Computed values

| compound | expt. | functional | valence offset (film less substrate) [eV] | conduction offset (film less substrate) [eV] |
|---|---|---|---|---|
| tetragonal LaOF(100)/cubic ZrO2(110) stack | - | r2SCAN+rVV10 with HSE06 band edges | -0.588 | 0.811 |
| Fm-3m NaBr(110) on I-42d CuGaS2(110) | - | r2SCAN+rVV10 with HSE06 band edges | -2.46 | 0.694 |
| B1 MgO(100)/cubic Cu3NbSe4(100) stack | - | r2SCAN+rVV10 with HSE06 band edges | -1.24 | 3.31 |
| 4H SiC(10-10)/tetragonal SrAu2O4(100) stack | - | r2SCAN+rVV10 with HSE06 band edges | 0.868 | 0.881 |
| cubic CaO(100)/tetragonal Ba2OTe(001) stack | - | r2SCAN+rVV10 with HSE06 band edges | -0.876 | 2.02 |
| cubic MgAl2O4(110)/trigonal Si3N4(10-10) stack | - | r2SCAN+rVV10 with HSE06 band edges | -1.70 | -0.574 |
| trigonal MgO2H2(0001)/cubic CdTe(110) stack | - | r2SCAN+rVV10 with HSE06 band edges | -0.204 | 5.05 |
| rhombohedral Al2O3(01-12)/orthorhombic Si2N2O(110) stack | - | r2SCAN+rVV10 with HSE06 band edges | -1.31 | 0.237 |
| P42/nmc HfO2(101) on P63mc GaN(10-10), fit 2 | the interface of GaN with HfO2: valence band offset = 0.3 eV (in size), conduction band offset = 2.5 eV (HfO2's edge is the higher, plasma oxidation of Hf, XPS) | r2SCAN+rVV10 with HSE06 band edges | -2.30 | 0.801 |
| trigonal CaI2(0001)/orthorhombic BaI2(001) stack | - | r2SCAN+rVV10 with HSE06 band edges | -1.20 | -0.815 |
| hexagonal PbI2(0001) [4H polytype]/trigonal InSiTe3(0001) stack | - | r2SCAN+rVV10 with HSE06 band edges | -1.06 | 0.265 |
| R-3m CdCl2(0001) on P-3m1 Pd3P2S8(0001) | - | r2SCAN+rVV10 with HSE06 band edges | -1.69 | 0.647 |
| orthorhombic SrSnO3(010)/cubic BaZrO3(100) stack | - | r2SCAN+rVV10 with HSE06 band edges | -0.350 | -1.46 |
| orthorhombic PtF4(010)/tetragonal SnF4(001) stack, fit 2 | - | r2SCAN+rVV10 with HSE06 band edges | 0.970 | -1.27 |
| cubic LiBr(100)/TiO2(112) [I4_1/amd] stack | - | r2SCAN+rVV10 with HSE06 band edges | 0.993 | 3.53 |
| rhombohedral ZnPdF6(0001)/cubic Si(111) stack | - | r2SCAN+rVV10 with HSE06 band edges | -2.59 | 0.195 |